Computed values

When a neutral Sc atom on Ga's site in H/GaN(0001) (75% H coverage of the top-layer atoms, lateral cell area 1.05 nm²) is calculated with r2SCAN+rVV10 (remark: this method missed its lab check), the segregation energy from the fifth atomic layer to the top atomic layer (a covered site) (negative if favourable) is 0.82 eV, the segregation energy from the fifth atomic layer to the top atomic layer (a threefold site) (negative if favourable) is -0.37 eV and the segregation energy from the fifth atomic layer to the third atomic layer (negative if favourable) is 0.04 eV. We ran rev-vdW-DF2//r2SCAN+rVV10 on a neutral Al atom on Ga's site in H-covered 2×2 GaN(0001) with adsorbed N adatoms (1.05 nm² surface cell) (remark: r2SCAN+rVV10 missed its lab check) and found that its segregation energy from the fifth atomic layer to the top atomic layer (a covered site) (negative if favourable) is 0.41 eV, its segregation energy from the fifth atomic layer to the top atomic layer (a site that bears an adatom) (negative if favourable) is 0.22 eV and its segregation energy from the fifth atomic layer to the third atomic layer (negative if favourable) is -0.02 eV.